Computed values

According to rMS-RPBEl, a Hf_Bi center in rhombohedral BiFeO₃ in R3c (1 of 6 replaced) (remark: doubtful: it includes the strain energy of another functional's geometry) has a ΔE_sub of -5.5 eV. According to optPBE-vdW, an Al_Si center in Ta₂Ni₂GeSi in Pmc2₁ (1 of 4 replaced) (remark: doubtful: it includes the strain energy of another functional's geometry) has a ΔE_sub of 0.8 eV. At the r2SCAN+rVV10 level, a Pd_Zn center in wurtzite ZnO in P6₃mc (1 of 18 replaced) shows a ΔE_sub of 4.5 eV. According to MACE-MPA-0+D3(BJ) (machine-learned potential), a Zn_In center (site 1 of 3) in Cu₄In₃AlSe₈ in P1 (1 of 6 replaced) has a ΔE_sub of -0.2 eV.